{"compound": "cesium titanium fluoride CsTiF₄", "space_group": "P4/nmm", "method": "r2SCAN+U", "max. atomic-sphere spin moment m_s [μ_B]": 0.70, "mean spin-splitting energy over the uppermost 1 eV of the occupied bands [eV]": 0.003, "avg. spin splitting (CBM to CBM + 1 eV) [eV]": 0.002}
{"compound": "CuMgP2O7", "space_group": "P21/c", "method": "HSE06", "theoretical smallest direct band-gap energy E_g,dir [eV]": 4.32}
{"compound": "uranium technetium sulfide UTcS₃", "space_group": "Pnma", "method": "r2SCAN", "E_form [eV atom⁻¹]": -1.28}
{"compound": "ZrTi₅Pd₆ intermetallic", "space_group": "Cmmm", "method": "r2SCAN", "D(E_F) [per eV per atom]": 0.86}